When a neutral V_Ru center (next to 6 Al and 2 Ga) in Ru₃GaAl₂ (Cmmm, orthorhombic) (24-atom cell, from the pure elements) is calculated with AM05 (remark: doubtful: it includes the strain energy of another functional's geometry), the ΔE_f is 1.66 eV. When a Ca_Tl center (4-fold site) in Tl₄ZrS₄ (C2/m, monoclinic) (1 in 12) is calculated with optPBE-vdW (remark: doubtful: it includes the strain energy of another functional's geometry), the substitutional energy is -1.71 eV. We ran HSE06 hybrid DFT on a (100)-oriented surface of TlIn₄I₅ (Immm, orthorhombic) (7.2 Å film) and found that its average nearest-neighbor distance is 3.443 Å, its height difference between the highest and lowest nuclei in the film is 4.862 Å and its shortest interatomic contact is 3.396 Å. When TaSn3S4Se4 (P2/m) is calculated with DFT-LDA, the average DOS within approximately ±0.4 eV of the Fermi level is 0.184 states/eV per atom.